O<sub>4</sub>Sc<sub>3</sub> (space group Cmcm) by r2SCAN meta-GGA -> magnetic moment per atom 0.00 Bohr magnetons per atom
Cr2O4F (space group C2/c), gap: HSE06, wavelength: 193, thickness: 500 by an independent-particle absorption spectrum (r²SCAN, shifted to HSE06's gap) -> calculated energy of the absorption threshold above the fundamental gap 0.21 eV, refractive index n (λ = 193 nm) 1.98, birefringence at a wavelength of 193 nm 0.389
C<sub>6</sub>Hf<sub>5</sub>Sc (space group P4/mmm) by r²SCAN with the coupling to phonons -> electronic heat capacity coefficient γ<sub>el</sub> (r2SCAN functional) 7.47 mJ/(mol K²)
rock-salt scandium monosulfide (space group Fm-3m) by isotropic Eliashberg theory in r²SCAN -> T<sub>c</sub> from the isotropic Eliashberg equations using r2SCAN with any SOC correction applied 8.5 K
AsRuSe (space group Pc), (010) slab by r²SCAN+rVV10 -> VBM depth below vacuum 5.27 eV
Ag<sub>2</sub>GeHgSSe<sub>3</sub> (space group Cm) by HSE06 hybrid DFT -> calculated smallest direct gap 0.83 eV
AlGa<sub>2</sub>Li (space group P4/mmm) by r2SCAN meta-GGA -> principal plasma energy ratio ħω_p,mid/ħω_p,max 1, solar absorption efficiency of a flat surface 19 %, visible light transmittance of a film 10 nm thick 9 %, negative of the ratio of the real to the imaginary part of the permittivity at 250 nm 2.78, R(250 nm) 81 %, reflectance difference between polarizations at 250 nm 6 points
Ca<sub>2</sub>O<sub>8</sub>Ti<sub>3</sub> (space group C2/m) by PBE0 -> calculated smallest direct gap 5.46 eV, crystal density 3.67 g/cc, formation energy with respect to competing phases -4 meV per atom
O<sub>6</sub>Te<sub>2</sub>Zr (space group P2<sub>1</sub>/c) by DD-r²SCANH with spin-orbit coupling -> calculated VBM–CBM gap 5.94 eV
CuO<sub>3</sub>Pd (space group P-1) by r²SCAN+U -> highest magnetic moment on any atom 0.65 Bohr magnetons, μ_0M_s 0.00 T, energetic preference for ferromagnetism over the lowest-lying alternative ordering -20 meV per magnetic atom
CdTe2 (space group Pbca), temperature: 600, bands: hse06, carriers: holes, doping: 19 by strained cells' stresses (r²SCAN+rVV10) -> longitudinal modulus M passed to AMSET 62 GPa
ordered Cd<sub>0.5</sub>Zn<sub>0.5</sub>Br<sub>2</sub> (space group I4<sub>1</sub>cd) by r²SCAN+rVV10 -> cell volume per atom 30.6 Å3/atom